Rb2Ag2HfO4 (C222) by PBEsol => hole conductivity effective mass (directional harmonic mean) 1.442 mₑ
SbGa3Se4Te2 (Cm) by r²SCAN (remark: doubtful) => hole conductivity effective mass (directional harmonic mean) 0.800 mₑ
ZnMgLi2Na2Te4 (Cm), +3.6% strain applied along the [010] axis by r²SCAN => hole conductivity effective mass (directional harmonic mean) 0.587 mₑ, E(ε) − E(0) 4.695 meV per atom, applied uniaxial stress (σ > 0 for tension) 1.518 GPa
In4Ga3AlAs8 (P-4m2) by r2SCAN+rVV10 => hole conductivity effective mass (directional harmonic mean) 0.085 mₑ
Zn6CdSe7 (R3m) by vdW-DF => hole conductivity effective mass (directional harmonic mean) 0.409 mₑ
lanthanum copper oxytelluride (P4/nmm) by PBEsol => hole conductivity effective mass (directional harmonic mean) 0.397 mₑ
C7H6ClNO2 (P-1), under an applied pressure of 1.5 GPa by r²SCAN (remark: doubtful) => hole conductivity effective mass (directional harmonic mean) 3.409 mₑ
TiCuLa3S7 (P63) by PBEsol (remark: doubtful) => hole conductivity effective mass (directional harmonic mean) 1.957 mₑ